Simulation summary

With optB88-vdW//r2SCAN+rVV10, we obtain for an inhibitor layer of phenylphosphonic acid (bound by PhPO3H2 → PC6H6O3* + ½ H2) on bare (110) face of tungsten (1.48 nm² cell) (remark: r2SCAN+rVV10 missed its lab check on layers' densities and losses) a θ_sat, until sites run out or further molecules gain over 2.0 eV less than the first of 2.0 molecules per nm². With rev-vdW-DF2//r2SCAN+rVV10, we obtain for an inhibitor layer of 1-octanethiol (bound by OctSH → C8H17S* + ½ H2) on bare Cu(111) (1.48 nm² cell) (remark: r2SCAN+rVV10 missed its lab check on layers' densities and losses) a θ_sat, until sites run out or further molecules gain over 1.4 eV less than the first of 6.1 molecules per nm². With rev-vdW-DF2//r2SCAN+rVV10, we obtain for an inhibitor layer of butanoic acid (bound by nPrCOOH + OH* → C4H7O2* + H2O) on amorphous Al2O3 with 7.2×10¹⁴ OH/cm² (1.11 nm² cell) (remark: r2SCAN+rVV10 missed its lab check on layers' densities and losses; one patch of a glass that a learned potential made; the slab has a lower form) a θ_sat, until sites run out or further molecules gain over 1.0 eV less than the first of 4.5 molecules per nm². Calculations on an inhibitor layer of trimethoxy(propyl)silane (bound by Si(nPr)(OMe)3 + H* → SiC5H13O2* + CH4O) on amorphous SiO2 with 4.1×10¹⁴ OH/cm² (1.45 nm² cell) with ωB97M-V//r2SCAN+rVV10 (remark: r2SCAN+rVV10 missed its lab check on layers' densities and losses; one patch of a glass that a learned potential made; the slab has a lower form; this layer may not form) yield a θ_sat, until sites run out or further molecules gain over 0.6 eV less than the first of 2.8 molecules per nm². With optB88-vdW//r2SCAN+rVV10, we obtain for an inhibitor layer of (3-aminopropyl)triethoxysilane (bound by APTES → SiC9H22NO3* + H*, opening a bond of the surface) on amorphous Si3N4 with surface densities of 4.3 NH2 and 4.3 NH per nm² (1.16 nm² cell) (remark: r2SCAN+rVV10 missed its lab check on layers' densities and losses; one patch of a glass that a learned potential made; sensitive to the site; the slab has a lower form; this layer may not form) a θ_sat, until sites run out or further molecules gain over 0.5 eV less than the first of 2.6 molecules per nm². With r2SCAN+rVV10, we obtain for an inhibitor layer of diethyl sulfide (bound by Et2S → C2H5S* + C2H5*) on bare (110) face of molybdenum (1.54 nm² cell) (remark: this method missed its lab check on layers' densities and losses) a θ_sat, until sites run out or further molecules gain over 2.1 eV less than the first of 2.6 molecules per nm². Calculations on an inhibitor layer of butylphosphonic acid (bound by BuPO3H2 + OH* → PC4H10O3* + H2O) on a-MoO3 surface (4.1 OH nm⁻²) representing the native oxide of molybdenum (1.46 nm² cell) with rev-vdW-DF2//r2SCAN+rVV10 (remark: r2SCAN+rVV10 missed its lab check on layers' densities and losses; one patch of a glass that a learned potential made; sensitive to the site; some protons have moved) yield a θ_sat, until sites run out or further molecules gain over 0.5 eV less than the first of 3.4 molecules per nm². Calculations on an inhibitor layer of acetylacetone (enol) (bound by Hacac + H* → C5H7O2* + H2) on Si(100)-(2×1), with one H on each dimer atom (1.18 nm² cell) with rev-vdW-DF2//r2SCAN+rVV10 (remark: r2SCAN+rVV10 missed its lab check on layers' densities and losses; this layer may not form) yield a θ_sat, until sites run out or further molecules gain over 0.5 eV less than the first of 3.4 molecules per nm².